(1 1 0) YCoSi2 surface (#63), nonmagnetic calculation by r2SCAN meta-GGA -> surface energy γ 1.65 J/m2
TiS3(001) (P2_1/m)/GeO2(110) (P4_2/mnm) by r2SCAN+rVV10 -> work of separation per unit area 0.292 J/m2, minimum atom–atom distance between film and substrate 2.99 angstrom, interfacial dipole -0.156 eV
Fm-3m Ag(100) on P63mc InN(10-10), fit 2 by r2SCAN+rVV10 (remark: this method failed a lab check: work of separation) -> work of separation per unit area 1.69 J/m2
K0.5Ag0.5Nb0.5Sb0.5O3/KTaO3 on GdScO3(001) by a dielectric-dependent hybrid+SOC -> ΔEv (first layer relative to the second layer) 0.135 eV, calculated band gap of the first layer 4.27 eV, calculated band gap of the second layer 3.80 eV
Nb3Ti/ZrO2 by r2SCAN with HSE06 band edges (remark: a learned potential made the glass; doubtful) -> p-type Schottky barrier height 4.17 eV
monolayer WSi2N4 stacked on monolayer BiITe by r2SCAN+rVV10 -> binding energy Eb 14.7 meV/Å^2, van der Waals gap 3.54 angstrom, interfacial dipole -0.129 eV
Al(110) (Fm-3m)/Ag2ZnSiS4(010) (Pc) by r2SCAN+rVV10 (remark: this method failed a lab check: work of separation) -> work of separation per unit area 0.781 J/m2
Si(110) (Fd-3m)/GaSb(110) (F-43m), coincidence cell 2 by r2SCAN+rVV10 -> work of separation per unit area 1.67 J/m2, minimum atom–atom distance between film and substrate 2.37 angstrom, interfacial dipole 0.420 eV
Sn(100) on top of TiN(110) (rock salt type) by r2SCAN+rVV10 -> interface separation energy 1.99 J/m2, Wad (capped at 2γ_metal) 1.19 J/m2, contact angle θ 0 deg, interlayer distance at the interface 2.29 angstrom
Si2C2H3Cl5 (#2) by r2SCAN meta-GGA -> minimal coincident interface area (MCIA) with Si(111) at 2% tolerance 193 Å², strain ε at the optimal simple lattice match with Si(111) 13.7 %
Bi4Se3S3 (#160) by r2SCAN+D4 -> net magnetization 0.00 μ_B/atom
ScAlN2(010) (Pmc2_1) [wurtzite (10-10)]/CsCuO(100) (Cmcm), coincidence cell 3 by r2SCAN+rVV10 -> work of separation per unit area 1.13 J/m2, minimum atom–atom distance between film and substrate 2.09 angstrom, interfacial dipole 0.793 eV
SnSe2 on PdSe2 by HSE06 with r2SCAN's spin-orbit shift -> calculated band gap of the bottom layer 2.25 eV, calculated band gap of the top layer 1.45 eV
NiSi2(110) (Fm-3m)/TiO2(100) (P4_2/mnm) by r2SCAN+rVV10 with HSE06 band edges (remark: this method failed a lab check: a barrier's change between two metals on one substrate) -> n-type Schottky barrier height 0.473 eV, p-type Schottky barrier height 2.90 eV
(3 1 1) zinc-blende GeSi surface by r2SCAN meta-GGA (remark: may be polar) -> surface energy γ 1.53 J/m2
TaB(111) (Cmcm)/Al(111) (Fm-3m) by r2SCAN+rVV10 -> work of separation per unit area 3.24 J/m2, minimum atom–atom distance between film and substrate 2.19 angstrom, Φ(film) − Φ(substrate) 0.273 eV